Ta2N in P-3m1, randomly placed Ta vacancies, 3.0 per 100 lattice sites, or 5% of the Ta sites, atoms at rest, averaged over directions; r2SCAN + Kubo-Greenwood on PBEsol geometries (remark: not checked against measurements); residual resistivity ρ$_0$: 57.8 uOhm cm; residual resistivity per unit defect concentration: 19 μΩ cm per % of sites
gas-phase dissociation CF3OH⁻ (in loosely held pieces) → CF3 + OH⁻, parent molecule: trifluoromethanol; ωB97M-V//ωB97X-D3(BJ) (remark: not checked against measurements); E$_{diss}$ at 0 K: 3.80 eV
polar orthorhombic (space group No. 29) ZrO$_2$ co-substituted with Y (6.25% of cation sites) and Ti (3.12% of cation sites) plus compensating O-site vacancies (1.56% of O sites), relaxed lattice parameters and positions (zero stress), one Zr$_{29}$Y$_2$TiO$_{63}$ SQS, no configurational averaging; r2SCAN+rVV10; mean Z* of Y: 4.04 e; mean Z* of Zr: 5.35 e; mean Z* of Ti: 4.91 e; mean Z* of O: -2.67 e
c-Si, vacancy, μ$_{tot}$(q = 0) = 0 μB, μ$_{tot}$(q = -1) = 1 μB; DD-r2SCAN (remark: the spin is unsure; a lower electronic state was found; such barriers missed their lab check, and real ones can be far lower); Marcus barrier for conduction-band electron capture by the 0 charge state: 0.09 eV; ΔE$_b$ for h⁺ capture (Marcus), initial charge state -1: 0.43 eV
β-Si$_3$N$_4$(0001) with mixed NH$_2$ (6.0 per nm²) and NH (6.0 per nm²) termination, reaction N-Zr(NMe2)3* + NH3 → N-Zr(NH2)(NMe2)2* + HNMe2 (co-reactant's ligand exchange; following N-H* + Zr(NMe2)4 → N-Zr(NMe2)3* + HNMe2; the grafted Zr is bonded to one NH and one NH2 of the surface), in-plane supercell area 1.50 nm²; HSE06-D3(BJ)//r2SCAN+rVV10 (remark: not checked against measurements); adsorption energy prior to reaction, negative for binding: -0.70 eV; reaction energy from separated reactants to separated products: 0.12 eV; energy of the separated products relative to the separated reactants, at the best site found: -0.03 eV; reaction energy from separated reactants to adsorbed products, before desorption: -0.44 eV; E$_{des}$ of the gaseous product: 0.56 eV
bixbyite In$_2$O$_3$ in Ia$\bar{3}$, N substituting for O adjacent to Si substituting for In, q = +1, S = 1/2, 6-fold coordinated In site with a mean O–In distance of 2.19 Å, approximate C1 symmetry; HSE06 (remark: this charge is never the stable one); total spin population on the In atoms: -0.02 electrons; total spin population on the N atoms: 0.91 electrons; total spin population on the O atoms: 0.11 electrons; total spin population on the Si atoms: 0.00 electrons
N dangling bond (backed by two Si) with Se in place of the N near the interface of SiO2 on Si3N4, depth in a-Si$_3$N$_4$ = 6.0 Å, relative to interface 2; r2SCAN (remark: one site in one model; the glass itself may hold the carrier; the same calculation in HSE06 missed its lab check); trap energy E$_T$ − E$_V$ for the +1/0 transition, with respect to the a-Si$_3$N$_4$ valence band: 0.03 eV
a Si dangling bond (backed by two Si and one O) near the interface of HfO2/nitrided SiO2 on Si(001), 0.4 Å into the Si from interface 1, the upper (001) face of Si against SiO2, total charge 0, reaction: Si• + H2 → Si-H + H; HSE06 + transition-state theory with a kT/h prefactor (remark: one path at one site in one model; the released atom ends up bonded, not free; this method missed its lab check); decadic logarithm of the forward rate constant in 1/s, corrected for zero-point energy, at 125 °C: 3.7; decadic logarithm of the forward rate constant in 1/s, corrected for zero-point energy, at 400 °C: 7.7
an adlayer of NH3 on Si/Ti-terminated C54-TiSi2(131) (axes a < b < c), 1.11 nm² cell; RPBE//rev-vdW-DF2 (remark: not checked against measurements); average adsorption energy per adsorbate at a coverage of 0.9 nm⁻² (negative if bound): -1.03 eV; average adsorption energy per adsorbate at a coverage of 3.6 nm⁻² (negative if bound): -0.66 eV; average adsorption energy per adsorbate at a coverage of 5.4 nm⁻² (negative if bound): -0.38 eV; average adsorption energy per adsorbate at a coverage of 6.3 nm⁻² (negative if bound): -0.27 eV
amorphous multicomponent oxide with In, Ga and Zn cations in a mole ratio of 1:1:2, Zn atom (bonded to 3 O at 1.88 to 1.93 Å), pristine structure from quench run 5; LAK on r2SCAN geometries (remark: such values missed their lab check; a learned potential made the glass); nuclear quadrupole coupling constant C_Q of ⁶⁷Zn: 54.6 MHz
gaseous methoxo(methyl)bis(methylcyclopentadienyl)zirconium (Zr(MeCp)2Me(OMe)), C atom (bonded to H, 2 C and Zr; C-C 1.42 Å, C-Zr 2.52 Å; one of 4 alike), molecule in vacuo; HSE06 ΔSCF on r2SCAN+rVV10 geometries (remark: its lab check passed, but lacked some of these elements); C 1s photoelectron peak position on a vacuum-referenced binding-energy scale calibrated with one experimental line: 289.80 eV; C 1s binding energy shift relative to C bonded to 4 H in gas-phase CH$_4$: -1.04 eV
gas-phase dissociative ionization e⁻ + GeMe3(tBu) → GeMe3 + tBu⁺ + 2 e⁻; ωB97M-V//ωB97X-D3(BJ) (remark: not checked against measurements); thermodynamic energy threshold E$_{thr}$ at 0 K: 9.70 eV